RuNiAl<sub>2</sub> in No. 65 was studied in PBEsol, where its density of states within about 0.2 eV of the Fermi energy equals 0.240 states/eV per atom, its Voigt–Reuss–Hill shear modulus equals 115.7 GPa, its Hill-averaged Young's modulus equals 290.0 GPa, its isotropic Poisson ratio (VRH) equals 0.254, its longitudinal sound velocity v<sub>l</sub> (polycrystalline) equals 7.019 km s⁻¹ and its transverse sound velocity v<sub>t</sub> of the polycrystalline aggregate equals 4.033 km s⁻¹.

Within mTASK, MoZr<sub>2</sub>TiN<sub>4</sub> in No. 65 is found to have a density of states within about 0.2 eV of the Fermi energy of 0.302 states/eV per atom.

Within LDA, PtRh<sub>3</sub> in No. 123 (on the lattice of PtAu3) is found to have a density of states within about 0.2 eV of the Fermi energy of 1.944 states/eV per atom and an average band velocity magnitude at E<sub>F</sub> of 3.046 10⁵ m/s.

BaIrGa<sub>2</sub> in No. 166 was studied in vdW-DF3-opt2, where its density of states within about 0.2 eV of the Fermi energy equals 0.720 states/eV per atom and its average band velocity magnitude at E<sub>F</sub> equals 5.135 10⁵ m/s.

Within HSE06+D3(BJ), FeTaCSe<sub>2</sub> in No. 156 is found to have a density of states within about 0.2 eV of the Fermi energy of 0.242 states/eV per atom, a Voigt–Reuss–Hill shear modulus of 52.41 GPa, a Hill-averaged Young's modulus of 130.9 GPa, a single-crystal elastic constant C11 of 239.3 GPa, a single-crystal elastic constant C12 of 59.83 GPa and a single-crystal elastic constant C13 of 44.32 GPa.

Within LDA, SnMoS4 in Cm (+1.5% biaxial strain in the (100) plane) is found to have a density of states within about 0.2 eV of the Fermi energy of 0.371 states/eV per atom, a ΔE vs. the undeformed cell of 4.003 meV per atom and an average in-plane stress (tensile positive) of 2.161 GPa.

Within LDA (VWN), La<sub>2</sub>NCl in No. 166 (on the lattice of La2CCl) is found to have a density of states within about 0.2 eV of the Fermi energy of 0.338 states/eV per atom and an average band velocity magnitude at E<sub>F</sub> of 3.383 10⁵ m/s.

Within PBEsol, VMnCd in I4mm is found to have a density of states within about 0.2 eV of the Fermi energy of 0.414 states/eV per atom, an average band velocity magnitude at E<sub>F</sub> of 1.811 10⁵ m/s, a Voigt–Reuss–Hill shear modulus of 75.35 GPa, a Hill-averaged Young's modulus of 194.7 GPa, a single-crystal elastic constant C11 of 282.8 GPa and a single-crystal elastic constant C12 of 116.5 GPa.

Ca2CuB in R3m was studied in rSCAN, where its density of states within about 0.2 eV of the Fermi energy equals 0.639 states/eV per atom.

V6C3N in R3 was studied in LDA, where its density of states within about 0.2 eV of the Fermi energy equals 0.678 states/eV per atom.

Within optB88-vdW, Nb<sub>3</sub>Ni<sub>2</sub> in No. 139 is found to have a density of states within about 0.2 eV of the Fermi energy of 0.985 states/eV per atom.

Within PBEsol, L21 ScCu<sub>2</sub>In is found to have a density of states within about 0.2 eV of the Fermi energy of 0.367 states/eV per atom, an average band velocity magnitude at E<sub>F</sub> of 5.945 10⁵ m/s, a Voigt–Reuss–Hill shear modulus of 51.52 GPa, a Hill-averaged Young's modulus of 133.8 GPa, a single-crystal elastic constant C11 of 146.5 GPa and a single-crystal elastic constant C12 of 93.08 GPa.